Calculated properties

Crystal	Space group	Case	Method	Remark	Result
NaCl-type neptunium mononitride	-	-	HSE06 hybrid DFT	doubtful	mean atomic volume 15 Å³/atom
CsPH	P1, no. 1	-	AM05	-	average electron effective mass 0.56 mₑ
Hf2ZrO	Cc	-	DFT-LDA	-	average DOS within approximately ±0.2 eV of the Fermi level 0.354 states/eV per atom
Au₂ScInS₄	P222₁, no. 17	at the lattice parameters of Ag₂ScInS₄	sX-LDA	-	computed minimum direct energy gap 2.029 eV
B₃N₂P	Fmm2, no. 42	pressurized to 2 GPa	DFT-LDA	-	computed Eg 0.0 eV
GaAl2Sb3	P63mc	-	PBEsol+D3(BJ)	doubtful: it includes the strain energy of another functional's geometry	ΔEf 0.0 eV/atom
Pt₅Li	P4/mmm, no. 123	-	r2SCAN meta-GGA	-	mean atomic volume 15 Å³/atom
MnNi₂In₃	P4/mmm, no. 123	pressurized to 4.5 GPa	r2SCAN meta-GGA	-	average DOS within approximately ±0.4 eV of the Fermi level 0.460 states/eV per atom; largest single-site spin moment (m_max) 3.696 μB
ordered Mg₀.₂₅Cd₀.₇₅Se	C2/m, no. 12	uniaxial [100] strain of +3%	r2SCAN meta-GGA	-	computed minimum direct energy gap 0.480 eV
ScMnGe	P4/nmm, no. 129	-	HISS	-	computed Eg 0.0 eV
K₂PbAs₂	Ibam, no. 72	-	PBEsol+D3	-	computed Eg 0.5 eV
ordered Mg₀.₅Zn₀.₅O	I-42d, no. 122	(001)-plane biaxial strain: -0.75%	DFT-LDA	-	average electron effective mass 0.27 mₑ
BaSrYNbO₆	I-4, no. 82	-	HSE06 hybrid DFT	-	computed Eg 4.8 eV
inverse Heusler Fe₂CoSi	-	(001)-plane biaxial strain: +3%	PET-OMat-S (machine-learned potential)	-	mean atomic volume 11 Å³/atom
MgCd₃Zn₂Te₆	P3m1, no. 156	-	r2SCAN meta-GGA	-	lowest zone-centre optic mode frequency (negative when imaginary) 19.98 cm⁻¹
PtCo₃	Pm-3m, no. 221	-	TM	doubtful	mean Fermi velocity ⟨vF⟩ 3.090 10⁵ m/s